Pd4Cu3Zn (I4/mmm) / r2SCAN meta-GGA / lightness in the CIE L*a*b* color space 83 / colour parameter a* 0.00 / CIE b* 5 / CIELAB chroma C* 5
Mg₄RhAu₂ (No. 166) / r2SCAN meta-GGA / lightness in the CIE L*a*b* color space 84 / colour parameter a* -3 / CIE b* 6 / CIELAB chroma C* 7
Hg₅Te₄Se (No. 160) / r2SCAN+rVV10 / lightness in the CIE L*a*b* color space 68 / colour parameter a* 1 / CIE b* 7 / CIELAB chroma C* 7
MgCrB4 (I-4m2) / r2SCAN meta-GGA / lightness in the CIE L*a*b* color space 70 / colour parameter a* 1 / CIE b* 1 / CIELAB chroma C* 2
SrRh₂Ga₂B (No. 123) / r2SCAN meta-GGA / lightness in the CIE L*a*b* color space 69 / colour parameter a* -3 / CIE b* -4 / CIELAB chroma C* 5
Sr2InSi2 (P4/mbm) / r2SCAN meta-GGA / lightness in the CIE L*a*b* color space 76 / colour parameter a* -4 / CIE b* 5 / CIELAB chroma C* 6
La₂Ag₃ZnGa₄ (No. 115) / r2SCAN meta-GGA / lightness in the CIE L*a*b* color space 79 / colour parameter a* -1 / CIE b* 7 / CIELAB chroma C* 8
Ca₂PtZn (No. 38) / r2SCAN meta-GGA / lightness in the CIE L*a*b* color space 77 / colour parameter a* -2 / CIE b* 2 / CIELAB chroma C* 3
Pd4Pt15Ag (P4/mmm) / r2SCAN meta-GGA / lightness in the CIE L*a*b* color space 90 / colour parameter a* 0.00 / CIE b* 4 / CIELAB chroma C* 4
K₃Sb₂ (No. 15) / r2SCAN+rVV10 / lightness in the CIE L*a*b* color space 49 / colour parameter a* 1 / CIE b* -12 / CIELAB chroma C* 12
Mg₅ZnIn₂ (No. 139) / r2SCAN meta-GGA / lightness in the CIE L*a*b* color space 95 / colour parameter a* 0.00 / CIE b* 0.00 / CIELAB chroma C* 0.00
La₈GeSe₇ (No. 225) / r2SCAN+rVV10 / lightness in the CIE L*a*b* color space 57 / colour parameter a* -6 / CIE b* 9 / CIELAB chroma C* 11
Mg₂Ag₅Zn₅ (No. 12) / r2SCAN meta-GGA / lightness in the CIE L*a*b* color space 88 / colour parameter a* 1 / CIE b* 1 / CIELAB chroma C* 1
ZrRh₂Cu (No. 225) / r2SCAN meta-GGA / lightness in the CIE L*a*b* color space 79 / colour parameter a* -8 / CIE b* 3 / CIELAB chroma C* 9
Ti₂WPd (No. 123) / r2SCAN meta-GGA / lightness in the CIE L*a*b* color space 85 / colour parameter a* -3 / CIE b* 6 / CIELAB chroma C* 7
BaRh₂In₂ (No. 129) / r2SCAN meta-GGA / lightness in the CIE L*a*b* color space 81 / colour parameter a* -2 / CIE b* 6 / CIELAB chroma C* 6
NbTeSe (No. 156) / r2SCAN+rVV10 / lightness in the CIE L*a*b* color space 65 / colour parameter a* 5 / CIE b* 0.00 / CIELAB chroma C* 5
La₂AsTe (No. 123) / r2SCAN+rVV10 / lightness in the CIE L*a*b* color space 60 / colour parameter a* -3 / CIE b* -1 / CIELAB chroma C* 3
Cu₁₅Al₄Ge (No. 123) / r2SCAN meta-GGA / lightness in the CIE L*a*b* color space 81 / colour parameter a* 15 / CIE b* 10 / CIELAB chroma C* 18
SrMg3Sn2 (C2/m) / r2SCAN meta-GGA / lightness in the CIE L*a*b* color space 80 / colour parameter a* 1 / CIE b* -2 / CIELAB chroma C* 2
Y₅SnTe₄ (No. 87) / r2SCAN+rVV10 / lightness in the CIE L*a*b* color space 64 / colour parameter a* -4 / CIE b* 4 / CIELAB chroma C* 6
SrLa₅P₆ (No. 12) / r2SCAN+rVV10 / lightness in the CIE L*a*b* color space 59 / colour parameter a* 0.00 / CIE b* 1 / CIELAB chroma C* 2
Ca₃Mg₇Pt₄ (No. 12) / r2SCAN meta-GGA / lightness in the CIE L*a*b* color space 86 / colour parameter a* -2 / CIE b* 7 / CIELAB chroma C* 8
Sc₂ZrAl (No. 139) / r2SCAN meta-GGA / lightness in the CIE L*a*b* color space 81 / colour parameter a* -8 / CIE b* 8 / CIELAB chroma C* 11